DFT results

1. BiSbTe3 in R3m, isolated sheet, 1 layer: HSE06@PBE (remark: doubtful) ionization potential 5.29 eV
2. SnPb2SeTe2 in P-3m1, (10-10) surface, 7.7 Å film: GGA-PBEsol mean distance to the nearest neighbour 2.932 Å, distance between the film's outermost nuclei 7.180 Å, shortest distance between two atoms 2.844 Å
3. cobalt aluminide (CoAl) in R-3m, neutral Al_{Co}, 32-atom cell: GGA-PBEsol density of states within about 0.4 eV of the Fermi level 0.844 states/eV per atom, spin polarisation near the Fermi level -25.14 %, largest spin moment on one atom 0.699 μB
4. (110) fcc cobalt surface, 8.6 Å film: WC density of states within about 0.2 eV of the Fermi level 1.117 states/eV per atom, spin polarisation near the Fermi level -69.93 %, largest spin moment on one atom 1.832 μB
5. baddeleyite-type NOTa: GGA-PBE formation energy -1.89 eV/atom
6. In3MgPt2 in R3m: GGA-PBE lattice constant a 4.559 Å, lattice constant c 22.16 Å
7. PbZnSeTe in R3m, sheet, 1 layer: DFT-LDA (remark: doubtful) electron affinity 4.61 eV
8. (11-20) ordered PbS0.8Se0.2 surface in R-3m, 8.4 Å film: MACE-MPA-0 (machine-learned potential) surface energy 0.21 J/m2